Crystal  Symmetry  System  Functional  Result
AlBN2  P-4m2  -1.2% biaxial strain in the (001) plane  HSE06@PBE  calculated band gap 4.58 eV
monoclinic GaAl4Sb5  Cm  -1.2% biaxial strain in the (100) plane  LDA  reciprocal of the direction-averaged inverse hole effective mass 0.132 m_e
gallium antimonide (GaSb)  -  at 3 GPa  LDA  V/N 26.3 Å^3/atom
rhombohedral LaScY2O6  R3  on the lattice of LaScBi2O6  HSE06  calculated direct band gap 5.417 eV
TlCdI3  Cmcm  -  WC  V/N 35.6 Å^3/atom
BiSbTe3  -  two-dimensional crystal, +0.8% biaxial strain in its plane  PBEsol  calculated band gap 0.65 eV
chalcopyrite silver gallium selenide  I-42d  +1.5% biaxial strain in the (001) plane  PET-MAD-S 1.6+D3(BJ) (machine-learned potential)  elastic strain energy 1.656 meV atom⁻¹; average of the two in-plane principal stresses (tension taken as positive) 0.723 GPa
tetragonal YAl7N8  P4/mmm  -  PET-OMat-S (machine-learned potential)  compression modulus 204 GPa
cubic CuNi4GaSe8  F-43m  -0.75% biaxial strain in the (110) plane  PBEsol  V/N 18.2 Å^3/atom
trigonal CdZnS2  P3m1  +2% biaxial strain in the (10-10) plane  SCAN  calculated direct band gap 1.575 eV
hexagonal LiAl7  P-6m2  -  MACE-MPA-0 (machine-learned potential)  compression modulus 67 GPa
monoclinic IrNi3GeSi3  Pm  -  r2SCAN  mass per unit volume 8.426 g/cm³; average nearest-neighbour interatomic distance 2.311 Å; a-axis length 5.246 Å; b 3.385 Å; c-axis lattice parameter 5.828 Å; β angle of the conventional unit cell 90.28 deg
tetragonal MnFeNi6  P4/mmm  +1.6% biaxial strain in the (001) plane  MEAM (force field)  V/N 11.4 Å^3/atom
Y6ScAlN8  R-3m  -  PBEsol  E_f -1.75 eV/atom
Pb2NbTiO6  P4/mmm  -  LDA  E_f -2.55 eV/atom
trigonal HfWN2  P-3m1  -  PBE  average DOS within approximately ±0.2 eV of the Fermi level 0.218 states/eV per atom; average band velocity magnitude at E_F 4.201 10⁵ m/s